Simulation summary

[DFT-HSE06] Zn₂P₂S₆ (zinc phosphorus trisulfide) (C2/m), substitutional fluorine on the sulfur site (F_S), site 8j at 0.25 0.33 0.25: (1+/1−) CTL above the VBM = 1.53 eV, (1+/1−) CTL below the CBM = 1.65 eV
[DFT-r2SCAN] (100)-oriented CuAu-type IrNb surface, top layer a half layer of Ir, then Nb: directionally averaged tensile surface stress = 1.9 N/m
[DFT-r2SCAN] Ca2Pd3Al (R-3m), (10-11) surface, ending in half a plane of Pd over Ca: directionally averaged tensile surface stress = 1.7 N/m
[DFT-HSE06] wurtzite GaN (P63mc), Ge on Ga's site next to Sc on Ga's site (remark: shallow levels aren't counted): sole stable charge state q = 1 e
[r²SCAN+rVV10 with HSE06 band edges] MgZnSe2 (P-4m2), interstitial Se (remark: further charges may be stable): no-phonon line energy for electron trapping by the defect in charge state +1 = 2.64 eV, relaxation energy for electron capture in charge state +1 = 0.26 eV, mean phonon energy E_ph for capture of an electron by the +1 charge state = 28 meV, lower bound to the Huang-Rhys S factor for electron capture at a centre in charge state +1 = 9.4, classical ΔE_b for nonradiative electron capture at charge +1 = 5.42 eV, photoluminescence peak energy for radiative recombination of a conduction-band electron with the defect in charge state +1 = 2.38 eV
[r²SCAN+rVV10] (201̄)-oriented Ag₂CdGeSe₂Te₂ surface (C2), top layer Ag, then Se, from the bulk band edges: conduction band minimum below the vacuum level = 5.29 eV
[DFT-HSE06] InGaZnO4 (P2/m), N on O's site next to a vacancy of Ga, an ordered alloy (remark: the host may rearrange around N_O–v_Ga(0)): total spin moment for q = 0 = 2 μB
[DFT-r2SCAN] (111)-oriented double perovskite Ba₂LuO₆Sb surface, top layer a half layer of Lu, then BaO₃, from the bulk band edges: conduction band minimum below the vacuum level = -1.01 eV
[DFT-r2SCAN] (001)-oriented Mn₃Sn₂ surface (Pnma), top layer Sn, then 2 Mn: directionally averaged tensile surface stress = 0.6 N/m
[r²SCAN+rVV10] (102̄)-oriented C₉H₄FeN₂O₄ surface (P2₁/c), top layer OH, then H, from the bulk band edges: conduction band minimum below the vacuum level = 2.93 eV
[DFT-r2SCAN] (001)-oriented CoNb₂Si₂ surface (Immm), top layer Nb, then CoSi₂: E_surf = 3.11 J m-2
[r²SCAN+U+rVV10] MnSn2Br6 (C2/m): E_f = -0.96 eV per atom